Simulation summary

formula  system  functional  remark  ΔH<sub>rxn</sub>(298 K) [eV]
reaction MoBr4(g) + 2 chd(g) → Mo(s) + 2 C6H6(g) + 4 HBr(g)  chd: 1,3-cyclohexadiene  ωB97M-V with measured sublimation enthalpies  this method missed its lab check  -0.80
reaction Ru(MeCp)2(g) + 12 HCOOH(g) → Ru(s) + 24 CO(g) + 19 H2(g)  -  ωB97M-V with measured sublimation enthalpies  this method missed its lab check  18.95